Computed values

rhombohedral LaMg3Ni8 (space group R3m) by DFT (r2SCAN) => resistivity times mean free path along worst axis 31.6 ×10⁻¹⁶ Ω m², spin polarisation of current 15 %
monoclinic CaMg3Ga (space group P21/m) by DFT (r2SCAN) => resistivity times mean free path along worst axis 23.7 ×10⁻¹⁶ Ω m²
monoclinic ordered Ga0.5Al0.5 (space group C2/m) by DFT (r2SCAN) => resistivity times mean free path along worst axis 5.47 ×10⁻¹⁶ Ω m²
rhombohedral Pt4Ag (space group R-3m) by DFT (r2SCAN) => resistivity times mean free path along worst axis 12.2 ×10⁻¹⁶ Ω m²